Simulation summary

At the r2SCAN ΔSCF on r2SCAN+rVV10 geometries level, a surface W atom (bonded to 10 W, and to Cl of the adsorbate; level with the adsorbate-free surface's top heavy atom; one of 2 alike) beside reacted AlMe2Cl (split into C2H6Al (on W) and Cl (on W)) on bare W(110) (coverage 0.88 per nm²) (remark: its lab check passed, but had no case like this; other products may be lower) shows a core-level W 4f7/2 binding energy (from the Fermi level, calibrated to one measured line) of 31.25 eV, a core-level W 4f7/2 binding-energy shift (relative to the substrate's own line) of -0.14 eV, an initial-state part of the W 4f7/2 shift (relative to the substrate's own line) of 0.08 eV and a final-state (screening) part of the W 4f7/2 shift (relative to the substrate's own line) of -0.22 eV.